Calculated properties

| compound | symmetry | case | functional | remark | result |
|---|---|---|---|---|---|
| Nb2CO | No. 166 | N_i^{0}, 28-atom cell | DFT-PBEsol | - | N(E) within ~0.4 eV of E_F 0.318 states/eV per atom |
| NiRuZrSi2 | No. 22 | - | DFT-r2SCAN | - | N(E) within ~0.4 eV of E_F 0.444 states/eV per atom |
| FeNi | No. 166 | V_Fe^{0}, 32-atom cell | DFT-PBEsol | - | N(E) within ~0.4 eV of E_F 1.128 states/eV per atom; spin polarization near the Fermi level -42.73 %; total spin magnetic moment of the cell 47.98 Bohr magnetons; maximum local spin moment 2.493 Bohr magnetons |
| GeIn2Te4 | - | Cl substituting for Te (6-fold site) in a sheet, 6.25% Cl | DFT-PBEsol | - | N(E) within ~0.4 eV of E_F 0.243 states/eV per atom |
| ordered Hf0.5Ti0.5Si2 | No. 22 | - | DFT-r2SCAN | - | N(E) within ~0.4 eV of E_F 0.325 states/eV per atom |
| TiScN2 | No. 123 | - | DFT-PBEsol | - | N(E) within ~0.4 eV of E_F 0.287 states/eV per atom |
| MoSi3C4 | P3m1 | neutral Si-on-Mo antisite, 32-atom cell | DFT-PBEsol | - | N(E) within ~0.4 eV of E_F 0.238 states/eV per atom |
| CdCuAl4O8 | F-43m | - | DFT-PBEsol | doubtful: the average over energy may be far from the value at the Fermi level itself, and can even change the other way | N(E) within ~0.4 eV of E_F 0.244 states/eV per atom; spin polarization near the Fermi level -74.70 % |
| CoVZrSi2 | No. 119 | Ge_Si, 25% Ge | DFT (LDA) | - | N(E) within ~0.4 eV of E_F 0.976 states/eV per atom; spin polarization near the Fermi level 11.74 %; total spin magnetic moment of the cell 3.109 Bohr magnetons; maximum local spin moment 0.808 Bohr magnetons |
| Al3Rh | No. 221 | Mn_Rh, 1 in 8 | DFT-PBEsol | - | N(E) within ~0.4 eV of E_F 0.354 states/eV per atom; spin polarization near the Fermi level -13.81 %; total spin magnetic moment of the cell 1.633 Bohr magnetons; maximum local spin moment 1.640 Bohr magnetons |
| ordered Si1.5Ge0.5C | No. 156 | - | GFN1-xTB (tight binding) | - | N(E) within ~0.4 eV of E_F 0.123 states/eV per atom |
| SnGeSi | Pmm2 | In substituting for Sn (site 3 of 4), 12.5% In | DFT-r2SCAN | - | N(E) within ~0.4 eV of E_F 0.082 states/eV per atom |